Computed values

Sc2NiRuGa2 [Pmma], 2 + 2 superlattice by GGA-PBEsol => calculated band gap 0.0 eV
tetragonal CaLiGa3 [I-4m2] by GGA-PBEsol => volume 19 Å³ per atom
tetragonal Ba2Pt2InSnGe4 [P4mm], (1,1) superlattice by PET-MAD-S 1.6 (machine-learned potential) => shear modulus (Hill average) 34.20 GPa, Young's modulus (Hill average) 89.05 GPa, Poisson's ratio (Hill average) 0.302, longitudinal speed of sound in a polycrystal 3.791 km/s, transverse speed of sound in a polycrystal 2.019 km/s, elastic Debye temperature 234.3 K
tetragonal ScRh2NiB [P4/mmm] by GGA-PBEsol (remark: doubtful: the average over energy may be far from the value at the Fermi level itself, and can even change the other way) => density of states within about 0.4 eV of the Fermi level 0.168 states/eV per atom
orthorhombic LaPrFe2Ge6 [Pmn21], (2,2) superlattice by PET-OMat-S (machine-learned potential) => energy of formation -0.5 eV per atom
Hf3Si [Pm-3n] by r²SCAN => density 12.12 g/cm³, mean distance to the nearest neighbour 2.762 Å, lattice constant a 5.365 Å, mean distance from Hf to its 14 nearest neighbours 3.117 Å
hexagonal NbS [P-6m2] by PET-OMat-S (machine-learned potential) => energy of formation -0.9 eV per atom
hexagonal LaCmCl6 [P-6] by GGA-PBEsol => calculated band gap 2.8 eV
orthorhombic CrZrTaC3 [Imm2] by r²SCAN (remark: doubtful: it includes the strain energy of another functional's geometry) => energy of formation -0.5 eV per atom
monoclinic Au4TiCu [C2/m], (2,2) superlattice by GGA-PBEsol => mean distance from Ti to its 12 nearest neighbours 2.830 Å
tetragonal FeIr2Co [P4/mmm] by HSE => density of states within about 0.4 eV of the Fermi level 0.635 states/eV per atom, spin polarisation near the Fermi level 9.58 %, largest spin moment on one atom 3.457 μB
orthorhombic ordered Pd2AgZn0.5Hg0.5 [Pmmm], (3,3) superlattice by HSE => energy of formation -0.4 eV per atom
tetragonal MoFePt2 [P4/mmm] by mBEEF => volume 14 Å³ per atom
Ba2OTe [P4/nmm] by GGA-PBEsol => hole mass (harmonic mean over directions) 0.675 m_e
orthorhombic ordered Hf2Zr0.5Ti0.5N [Cmmm], (1,1) superlattice by LDA => volume 16 Å³ per atom
tetragonal CoNiAu2Cu2In2 [P-4m2], (1,1) superlattice by LDA (remark: not the ground state) => density of states within about 0.4 eV of the Fermi level 0.601 states/eV per atom, spin polarisation near the Fermi level -26.20 %, largest spin moment on one atom 0.849 μB